Calculated properties

* ordered HgGe0.5Si0.5As2 (I-4, No. 82), uniaxial ε_[001] = +2%, ε_⊥ = 0: revTPSS calculated electronic band gap 0.0 eV
* GaAl6P7 (R3m), on the lattice of GaAl6As7: GGA-PBEsol calculated electronic band gap 1.6 eV
* ordered HgS0.25Se0.25Te0.5 (I-42m, No. 121): WC calculated electronic band gap 0.0 eV
* Au3Sr (R-3m, No. 166): HSE calculated electronic band gap 0.0 eV